Calculated properties

AlTiO3I (R-3) by derived from G₀W₀@r²SCAN => theoretical G0W0 band gap 3.35 eV
BiSbTe₂ (P3m1) by r²SCAN => density 6.94 g/cm^3, energy above the convex hull of competing phases 10 meV/atom, cohesive energy 2.53 eV atom⁻¹, electronic density of states at the Fermi level N(EF) 0.02 per eV per atom
alpha-GeTe by r²SCAN+rVV10 with independent particles and r²SCAN+rVV10's gap => high-frequency dielectric constant ε∞ in the independent-particle approximation 37.68, spread of the absorption onset energy E_onset between polarisations 0.16 eV; vs measured: electronic permittivity = 36 (295 K)
Zr₂Li₂P₃ (R3̄m) by r²SCAN => V/N 17 Å³ per atom
Ta₂BCl₂ (P3̄m1) by r²SCAN+rVV10 => spin polarization P of the electric current (P < 0 for minority spin) 0.0 %, RMS Fermi velocity vF,rms 8.39 10⁵ m/s, smallest principal value of the plasma frequency tensor 0.49 eV, product of bulk resistivity and electron mean free path 22.8 10⁻¹⁶ Ω m², ρλ figure of merit along the optimum axis 15.3 10⁻¹⁶ Ω m², max. eigenvalue of the ωp tensor 5.20 eV
LaCaNaN₂ (P3m1) by r²SCAN+rVV10 => density 4.53 g/cm^3, energy above the convex hull of competing phases 99 meV/atom, cohesive energy 4.33 eV atom⁻¹
Cu₂Sr₂O₅ (Pbam) by r²SCAN, from the Fermi surface => average plasma frequency 1.48 eV
hexagonal ZnLiSb (P6₃mc) by r²SCAN => maximum eigenvalue of the hole effective-mass tensor 0.73 mₑ, splitting between the top two valence bands at the VBM 0.12 eV, minimum interband spacing to the next-higher band over near-edge electron states 0.16 eV, minimum splitting between the top two valence bands near the VBM 0.02 eV, average effective mass of the heavier carrier 0.29 mₑ
PbCs₂Se₂ (C2/c) by r²SCAN with spin-orbit coupling => r2SCAN+SOC band gap 1.79 eV
CuEr₃SiS₇ (P6₃) by r²SCAN => optical dielectric constant 6.89, lowest zone-center optical phonon frequency 46 cm^-1, maximum zone-center phonon frequency with LO-TO splitting 572 cm^-1, mean polar phonon frequency 129 cm^-1
Pt₅MgAs (P4/mmm) by LDA => TDDFT absorption depth at 30.4 nm 11.7 nm, TDDFT absorption depth at 58.4 nm 6.4 nm, TDDFT reflectance at 30.4 nm 1.68 %, TDDFT reflectance at 58.4 nm 17.4 %
LiPbInSe3 (Cmcm) by derived from perturbation theory for the dielectric response (r²SCAN) => maximum refractive index n over all polarization directions 3.39, average transverse effective charge of indium 4.27 e
LiPd2Ga2 (P-3m1), wavelength: 633, thickness: 10 by GGA-PBE => metric chroma (C*) 10, solar absorptance αs (flat surface) 31 %, daylight transmission through a film of thickness 10 nm 42 %, hyperbolic bandwidth 0.00 eV
TlRbSe (Pnma) by r²SCAN+rVV10 => total magnetic moment per atom 0.0 μB per atom
CaInBr3 (Cmcm) by r²SCAN (remark: without LO-TO splitting) => highest phonon wavenumber at q = 0 (without LO–TO splitting) 209 cm^-1
RhH₂ (Fm3̄m) by r²SCAN => frequency of the highest optical mode at q = 0 neglecting LO–TO splitting 1040 cm^-1, frequency of the lowest-lying optical mode 392 cm^-1, ν(H) for oscillation in unison with its own images 785 cm^-1
NiAs-type CrSe (P63/mmc) by r²SCAN+rVV10 => theoretical band gap 0.0 eV
GaNH₆ (Cmc2₁) by HSE06+D3 => total magnetic moment per atom 0.0 μB per atom
ordered LiI₀.₄Br₀.₆ (Cmc2₁) by r²SCAN+D4 => formation energy -1.6 eV atom⁻¹
AgCd2GaTe4 (I-42m) by r²SCAN+rVV10 => formation energy -0.4 eV atom⁻¹
NbSnSe₂ (P6₃/mmc) by r²SCAN+rVV10 => V/N 23 Å³ per atom
marcasite NaO₂ by r²SCAN+rVV10 => density 2.37 g/cm^3, energy above the convex hull of competing phases -40 meV/atom, cohesive energy 3.17 eV atom⁻¹; vs measured: density = 2.25 g/cm³ (marcasite type (III), below -77 C)
Na₂KBN₂ (I4/mmm) by DD-RSH-CAM => theoretical Eg^dir − Eg (DD-RSH-CAM) 0.42 eV
CuAlSn2P4 (I-42m) by HSE => theoretical smallest direct gap 1.28 eV, density 4.25 g/cm^3, energy above the convex hull of competing phases 1 meV/atom
ordered CaSe₀.₅S₀.₅ (R3̄m) by HSE => formation energy -2.3 eV atom⁻¹
Nb₂CCl₂ MXene (P3̄m1) by r²SCAN+rVV10 => max. eigenvalue of the ωp tensor 4.11 eV, mean in-plane plasma energy ħω_p 4.11 eV
Pb₃Sr₂ (P4/mbm) by r²SCAN => hyperbolic bandwidth 0.00 eV, metric chroma (C*) 8, CIELAB L* 79, color coordinate a* -2, b* color value (+ yellow, − blue) 8, plasma energy (minimum over polarisation directions) 3.60 eV
NbTl₃Te₄ (I4̄3m) by r²SCAN => density 6.84 g/cm^3, energy above the convex hull of competing phases 0 meV/atom, cohesive energy 3.14 eV atom⁻¹
SnTl₂As₂Se₆ (P3̄) by r²SCAN+rVV10 => density 6.15 g/cm^3, energy above the convex hull of competing phases -9 meV/atom, cohesive energy 3.11 eV atom⁻¹
NaZrO₅P (C2/c) by GW (G₀W₀@r²SCAN) => theoretical band gap 6.9 eV
Ti₅Na₂O₁₁ (C2/m) by GGA-PBEsol => optical dielectric constant 5.33, lowest zone-center optical phonon frequency 51 cm^-1, maximum zone-center phonon frequency with LO-TO splitting 956 cm^-1, ν(Na) for oscillation in unison with its own images 131 cm^-1
Th₂SbTe (Fm3̄m) by r²SCAN+rVV10 => total magnetic moment per atom 0.0 μB per atom